DFT results

According to DFT-LDA, trigonal Zn3Hg2MgTe6 [P3m1] has a cell volume per atom of 30.1 A^3/atom.
According to PET-OMAD-S (machine-learned potential), orthorhombic CaBa5Si2O2 [Imm2] (remark: doubtful: the cell and its end members may not have kept one structure) has a mixing enthalpy with respect to Imma Ca3SiO and Imma Ba3SiO of 34.37 meV/atom.